## Au₄In [C2/m]
r2SCAN meta-GGA results
L*: 89
CIE a*: -1
b* value: 10
C*ab: 10

## IrAl₃ [P6₃/mmc]
r2SCAN meta-GGA results
L*: 68
CIE a*: 0.00
b* value: 0.00
C*ab: 0.00

## Mg₃Pd₃Ga [R3̄m]
r2SCAN meta-GGA results
remark: metallic, and in good metals electrons carry most of the heat
Pugh's ductility index (B/G): 3.23
longitudinal elastic wave velocity (vl): 4.61 km/s
vt: 2.16 km/s
Debye velocity: 2.43 km/s
θD: 281 K
minimum phonon thermal conductivity: 0.75 W/(m·K)

## B₃N₃H₃F₃ [R3̄c]
r2SCAN+rVV10 results
formation energy relative to the convex hull: 101 meV per atom
crystal binding energy relative to isolated atoms: 5.20 eV per atom
ρ: 1.87 g/cm³

## Cs7O [P-6m2]
r2SCAN meta-GGA results
heat of formation: -0.45 eV per atom

## SrYNi₁₀ [Pmmm]
r2SCAN meta-GGA results
4d-projected electron count per Y site in the occupied bands: 2.3
occupied Y 4d band center relative to the Fermi level: -2.84 eV
3d-projected electron count per Ni site in the occupied bands: 8.9
occupied Ni 3d band center relative to the Fermi level: -1.89 eV

## Sr₂(NO₃)(OH)₃ [P6̄2m]
r2SCAN meta-GGA results
valence-band separation Ev1 − Ev2: 0.00 eV

## Ba₂ICl₃ [P4̄m2]
r2SCAN+rVV10 results
in-plane electron effective mass m*ab: 0.94 m0
electron effective mass along c: 1.1 m0